Compound & Symmetry & Functional & Bulk modulus [GPa] \\
\hline
CsCl-type CdLu & - & r2SCAN meta-GGA & 68 \\
tetragonal Ga$_{2}$SiTe & P-4m2, #115 & r²SCAN+rVV10 & 60 \\
tetragonal O$_{32}$RuTi$_{7}$V$_{16}$ & I-42m, #121 & r²SCAN+U & 181 \\
tetragonal N$_{5}$ScZr$_{4}$ & I4/m, #87 & r2SCAN meta-GGA & 255 \\
trigonal Ba$_{3}$CaIr$_{2}$O$_{9}$ & P-3m1, #164 & r2SCAN meta-GGA & 142 \\
Mn2As3O6Br & P2/c & r²SCAN+U+rVV10 & 31 \\
tetragonal AgAl$_{3}$As$_{2}$Te$_{2}$ & P-4m2, #115 & r²SCAN+rVV10 & 62 \\
Hf3BSe3 & P21/m & r2SCAN meta-GGA & 79 \\
orthorhombic Er$_{2}$O$_{4}$Sr & Pnma, #62 & r2SCAN meta-GGA & 131 \\
orthorhombic B$_{5}$Bi$_{3}$O$_{12}$ & Pnma, #62 & r²SCAN+rVV10 & 76 \\
Zn5Te4Se & Imm2 & r²SCAN+rVV10 & 55 \\
Mg2CdSe3 & Cc & r²SCAN+rVV10 & 52 \\
tetragonal As$_{4}$SiSnZn$_{2}$ & I-4, #82 & r²SCAN+rVV10 & 71 \\
Ni17O4(AsO6)2(AsO4)4 & P2/m & r²SCAN+U & 159 \\
LaCo2 & P6/mmm & r2SCAN meta-GGA & 88 \\
monoclinic NiOsSb$_{4}$ & C2/m, #12 & r²SCAN+rVV10 & 115 \\
tetragonal Al$_{2}$MoZn & I4/mmm, #139 & r2SCAN meta-GGA & 154 \\
hexagonal Mo$_{3}$NaSe$_{3}$ & P6$_{3}$/m, #176 & r²SCAN+rVV10 & 47 \\
hexagonal C$_{2}$SiV$_{3}$ & P6$_{3}$/mmc, #194 & r2SCAN meta-GGA & 237 \\
Au7Zn & C2/m & r²SCAN+rVV10 & 162 \\
Ca3SbAs & Pmmn & r²SCAN+rVV10 & 43 \\
orthorhombic NSiV$_{3}$ & Cmcm, #63 & DFT (PBEsol) & 236 \\
Zn2GeSiN4 & P21 & r²SCAN+rVV10 & 204 \\
tetragonal La$_{2}$MoO$_{6}$ & I4$_{1}$/acd, #142 & r²SCAN+U & 104 \\
Ruddlesden–Popper O$_{10}$Sr$_{4}$V$_{3}$ & - & r2SCAN meta-GGA & 169 \\
MgAl10O16 & R3m & r2SCAN meta-GGA & 210 \\
orthorhombic BaCuLaSe$_{3}$ & Pnma, #62 & r²SCAN+rVV10 & 59 \\
rhombohedral ordered Bi$_{2}$Te$_{1.5}$S$_{1.5}$ & R3m, #160 & r²SCAN+rVV10 & 33 \\
tetragonal CsPSr & P4/nmm, #129 & r2SCAN meta-GGA & 21 \\
tetragonal Ba$_{3}$Mg$_{4}$Y & P4/mmm, #123 & r2SCAN meta-GGA & 21 \\
tetragonal I$_{5}$InPb$_{2}$ & I4/mcm, #140 & r²SCAN+rVV10 & 21 \\
Cu2HgSnTe2Se2 & C2 & r2SCAN meta-GGA & 54 \\